Calculated properties

At the WC level, Ge5Si in P3m1 (+2% biaxial strain in the (0001) plane) shows a computed band gap of 0.0 eV.
At the DFT-PBEsol level, a nanosheet of PbI$_2$ (plumbous iodide) shows a CBM depth below vacuum of 3.9 eV.
At the DFT-PBE level, zincblende indium monophosphide in F$\bar{4}$3m (+1% biaxial strain parallel to (001), zero out-of-plane strain) shows a ΔE vs. the undeformed cell of 2.109 meV per atom and a mean biaxial stress (tension positive) of 1.266 GPa.
According to PET-OMAD-S (machine-learned potential), Ca$_2$NCl (calcium nitride chloride) in R$\bar{3}$m has a volume per atom of 18 Å³ per atom.
At the GW (G0W0@PBE) level, SnGeSeS$_3$ in P1 (-1.5% axial strain in the [001] direction) shows a computed band gap of 2.9 eV.
According to DFT-PBE, Ge$_3$Si$_7$ in Cm (+2% biaxial strain parallel to (100), zero out-of-plane strain) has an avg. NN distance r$_{NN}$ of 2.413 Å, a smallest first-neighbour distance of germanium of 2.446 Å and a distance from Ge to its farthest first-shell neighbor of 2.494 Å.
According to rev-vdW-DF2, WSn3Se3Te5 in P3m1 has a mean density of states in a window of roughly ±0.4 eV centred on E$_F$ of 0.531 states/eV per atom.
At the RPBE level, KMgAs in P4/nmm shows a computed direct band gap of 1.133 eV.
According to RPBE, rocksalt yttrium(III) nitride (uniaxial [110] strain of +1.6%, laterally clamped) has a ΔE vs. the undeformed cell of 3.577 meV per atom and a uniaxial stress (+ tensile, − compressive) of 4.688 GPa.
According to DFT (r2SCAN), a nanosheet of VSnS$_4$ (+1% in-plane biaxial strain) has a magnetic moment per atom of 0.2 Bohr magnetons per atom.
At the SCAN level, LaAgHf2O6 in P4/mmm shows an electron effective mass of 0.47 m_0.
According to DFT-PBEsol, alpha-quartz-type FePO4 in P3121 (-1.5% biaxial strain in the (11-20) plane) (remark: not the ground state; doubtful) has an electron effective mass of 8.45 m_0.
According to vdW-DF-cx, BePbSTe in R3m (-2.4% uniaxial strain along [11-20]) has an avg. Fermi velocity v$_F$ of 11.13 10⁵ m/s.
At the vdW-DF2 level, BaSrTiRuO6 in P4mm (-2.25% biaxial strain in the (110) plane, other dimensions held) shows a mean density of states in a window of roughly ±0.2 eV centred on E$_F$ of 0.374 states/eV per atom.
According to DFT-PBEsol, Pt4GeSi3 in Pm (-1.6% uniaxial strain along [010]) has a mean density of states in a window of roughly ±0.2 eV centred on E$_F$ of 0.247 states/eV per atom.
At the DFT-PBE level, ZnFeNiO$_4$ in Imma shows a volume per atom of 10 Å³ per atom.